amorphous SiO2 surface bearing 4.1 OH groups per nm², reaction O-H* + Ru(chd)(CO)3 → O-Ru(CO)3(chd·H)* (Ru(chd)(CO)3 = tricarbonyl(1,3-cyclohexadiene)ruthenium) at a full inhibitor layer of bis(dimethylamino)dimethylsilane (bound by SiMe2(NMe2)2 + H* → SiC4H12N* + C2H7N; 2.1 per nm²), slab cell with a surface area of 1.45 nm² by r2SCAN+rVV10 (remark: not checked against measurements; from a constrained structure, not a true saddle; one patch of a glass that a learned potential made; the slab has a lower form) → transition-state energy (relative to the separated reactants) 3.75 eV, activation barrier (from the adsorbed state) 4.49 eV, shift of the transition-state energy by the inhibitor (inhibited less uninhibited surface, each at its best site) 3.83 eV